Within PBE0-D3(BJ) on r2SCAN+rVV10 geometries, the reaction Si-O + H2 → Si-H + H-O of one molecule with one Si-O bond in densified vitreous SiO2 (at one 1.63 Å bond picked as typical, with the attacked Si bonded to 4 O, and the leaving O to 2 Si at an angle of 131° to the bond) (remark: the glass is a bond-switching model) is found to have a calculated zone-centre energy gap of the cell prior to the molecule's arrival of 8.19 eV, a calculated Γ–Γ gap of the periodic cell at the reactant-complex geometry of 8.26 eV and a calculated Γ–Γ gap of the periodic cell in the product configuration of 7.93 eV. The Ir_i defect in monoclinic HfO2 [P21/c, monoclinic] (charge +2, spin 1/2, about Ci symmetry, nucleus: O with 1 Ir at 2.01 Å and 3 Hf at 2.13 to 2.23 Å, 2.01 Å from the atom with the most spin, mean of 2 alike) was studied in PBEsol on HSE06 geometries, where its ¹⁷O Fermi contact term equals -1.62 MHz, its anisotropic part b of the ¹⁷O hyperfine interaction (A∥ = a_iso + 2b) equals -3.96 MHz, its quadrupolar coupling constant χ of oxygen-17 equals -4.89 MHz and its Voronoi spin population of the atom equals 0.023 electrons.